First-principles data

According to WC, intermetallic HfAu in P4/nmm, tetragonal has a N(E) within ~0.2 eV of EF of 0.506 states/eV per atom and an average Fermi velocity of 4.968 10⁵ m/s. According to HSE06 hybrid DFT, Ta8Hg in I4/mmm has a N(E) within ~0.2 eV of EF of 0.594 states/eV per atom. According to HSE06 hybrid DFT, intermetallic NiIn4 in Pm-3m, cubic has a N(E) within ~0.2 eV of EF of 0.420 states/eV per atom. According to HSE06 hybrid DFT, intermetallic NbPd2Cu in P4/mmm, tetragonal has a N(E) within ~0.2 eV of EF of 0.628 states/eV per atom, a spin polarization near EF of 88.39 % and a maximum local spin moment of 1.280 μ_B. At the r2SCAN meta-GGA level, Cu2ZnGeSe2Te2 in Fmm2, orthorhombic (constrained to the Cu2CdGeSe2Te2 lattice) shows a N(E) within ~0.2 eV of EF of 0.095 states/eV per atom. At the GGA-PBEsol level, BaP2 in I41/amd (remark: doubtful) shows a N(E) within ~0.2 eV of EF of 0.322 states/eV per atom. According to GGA-PBEsol, Zr3HfCN3 in Amm2, orthorhombic (constrained to the Zr3NbCN3 lattice) has a N(E) within ~0.2 eV of EF of 0.269 states/eV per atom. At the SCAN level, intermetallic HfPdAl2 in P4/mmm, tetragonal (constrained to the HfPdGa2 lattice) shows a N(E) within ~0.2 eV of EF of 0.390 states/eV per atom and an average Fermi velocity of 6.476 10⁵ m/s. At the r2SCAN+rVV10 level, intermetallic TiRhCoZn in F-43m, cubic (at a pressure of 20 GPa) shows a N(E) within ~0.2 eV of EF of 0.139 states/eV per atom. At the HSE06 hybrid DFT level, intermetallic AuIn2 in Fm-3m, cubic shows a N(E) within ~0.2 eV of EF of 0.305 states/eV per atom and an average Fermi velocity of 13.85 10⁵ m/s. At the TM level, intermetallic TiVW in P3m1, trigonal shows a N(E) within ~0.2 eV of EF of 1.238 states/eV per atom and an average Fermi velocity of 2.792 10⁵ m/s. At the GGA-PBEsol level, the yttrium tungsten oxide YWO4 in Cmmm, orthorhombic (-3% (001) biaxial strain) shows a N(E) within ~0.2 eV of EF of 0.389 states/eV per atom, a strain energy per atom of 20.52 meV/atom and a ⟨σ∥⟩ (tension positive) of -9.144 GPa. According to HISS, L12 Pt3In in Pm-3m (+1.6% biaxial strain in the (111) plane) has a N(E) within ~0.2 eV of EF of 0.538 states/eV per atom, an average Fermi velocity of 5.211 10⁵ m/s, a strain energy per atom of 8.248 meV/atom and a ⟨σ∥⟩ (tension positive) of 5.043 GPa. At the MS1 level, BaZrSe2 in P63/mmc shows a N(E) within ~0.2 eV of EF of 0.605 states/eV per atom. At the r2SCAN+SOC level, SnGe2C in R3m, rhombohedral shows a N(E) within ~0.2 eV of EF of 0.043 states/eV per atom. According to PBEsol+U, BaLaZr2O5 in P4/mmm has a N(E) within ~0.2 eV of EF of 0.250 states/eV per atom.